First-principles data

DFT (PBEsol) predicts that CsCl-type RuSi (under uniaxial strain of -4.5% in the [001] direction) has a calculated density of 8.880 g/cm3, a mean NN distance of 2.505 Å, a shortest Si nearest-neighbour distance of 2.505 Å, a first-shell Si bond distance (max.) of 2.505 Å and a ⟨ε_⊥⟩ of 1.067 %. As measured, unstrained RuSi (β, B2, Pm-3m) has a density of 8.5 g/cm³.

r2SCAN meta-GGA gives InGaO₃ (space group R32, #155) (remark: doubtful) a m_h* (harmonic average over directions) of 2.443 m₀.

DFT (PBE) gives ordered Zr₀.₅Ti₀.₅Ge (space group Amm2, #38) (under uniaxial strain of +0.75% in the [100] direction) an average DOS within approximately ±0.2 eV of the Fermi level of 0.471 states/eV per atom, an elastic strain energy of 0.306 meV atom⁻¹ and a stress along the uniaxial loading direction (positive for tension) of 0.743 GPa.

PBEsol+D3 predicts that a sheet of Al4TeSe2S (+4% uniaxial strain in its plane, at right angles to a shortest lattice vector) has a m_h* (harmonic average over directions) of 0.229 m₀, an elastic strain energy of 9.354 meV atom⁻¹ and a 2D uniaxial stress σ (positive in tension) of 2.528 N/m.